| formula | space group | system | theory | remark | principal component of A(¹⁷⁷Hf) with the smallest absolute value [MHz] | ¹⁷⁷Hf HFC principal value Aii (second largest in magnitude) [MHz] | hafnium-177 hyperfine interaction tensor eigenvalue farthest from zero [MHz] |
|---|---|---|---|---|---|---|---|
| monoclinic HfO₂ | P2₁/c | Al–Nb defect pair (Al_Hf–Nb_Hf), charge -1, spin 1/2, about C1 symmetry, nucleus: Hf with 7 O at 2.03 to 2.25 Å, 3.38 Å from the atom with the most spin | HSE | hardly checked against measurements for such a metal; the isotropic part lacks core polarization | 20.4 | 21.3 | 22.3 |
| cubic Y₂O₃ | Ia3̄ | Hf–vacancy defect pair (Hf_Y–V_Y), charge -1, spin 1/2, on the Y site with 6 O at a mean 2.28 Å and the Y site with 6 O at a mean 2.28 Å, about C1 symmetry, nucleus: Hf with 6 O at 1.98 to 2.27 Å, part of the defect, 5.67 Å from the atom with the most spin | HSE | this charge is never the stable one; the isotropic part lacks core polarization | 0.03 | -0.04 | -0.05 |
| alpha-Al₂O₃ | R3̄c | Ge–Hf defect pair (Ge_Al–Hf_Al), charge +1, spin 1/2, about C3 symmetry, nucleus: Hf with 6 O at 2.03 to 2.06 Å, part of the defect, 2.78 Å from the atom with the most spin | HSE | this charge is never the stable one; the isotropic part lacks core polarization | -14.2 | -15.5 | -15.5 |
| HfZrO4 | Pc | Y on Zr's site next to interstitial H, polar orthorhombic phase, Hf and Zr in alternate (001) planes, charge +1, spin 1/2, about C1 symmetry, nucleus: Hf with 7 O at 2.05 to 2.22 Å, 2.15 Å from the atom with the most spin | HSE | a lower, rearranged state exists; the isotropic part lacks core polarization | -20.7 | -22.2 | -23.5 |
| quartz (SiO₂) | P3₂21 | Hf–Hf defect pair (Hf_Si–Hf_Si), charge +1, spin 1/2, about C1 symmetry, nucleus: Hf with 4 O at 1.90 to 2.08 Å, part of the defect, 2.08 Å from the atom with the most spin | HSE | the isotropic part lacks core polarization | -17.1 | -28.9 | -30.5 |
| hafnon (HfSiO₄) | - | F–H defect pair (F_O–Hᵢ), charge -1, spin 1/2, about C1 symmetry, nucleus: Hf with 7 O at 2.16 to 2.34 Å and 1 F at 2.26 Å, with the most spin | HSE | hardly checked against measurements for such a metal; this charge is never the stable one; the orbital term is left out, and may be large; the isotropic part lacks core polarization | -7.63 | -26.9 | -61.7 |